When I-42m Zr3GeO8(101) on F-43m SiGe(110) is calculated with r2SCAN+rVV10 with HSE06 band edges, the VBO (film relative to the substrate) is -4.13 eV and the CBO (film relative to the substrate) is 0.574 eV.